According to HSE06 on r²SCAN geometries, an In atom (bonded to 6 O; 3.25 Å from the defect) at interstitial H (charge -1; as H on metal; nearest metals Zn at 1.6 Å, Zn at 1.8 Å, Ga at 2.6 Å, Zn at 2.7 Å and In at 3.2 Å) in amorphous InGaZnO4 (remark: such values missed their lab check, which had only other elements; a learned potential made the glass; usually not the lowest form at this charge) has a quadrupole coupling C_Q of ¹¹⁵In of -208 MHz.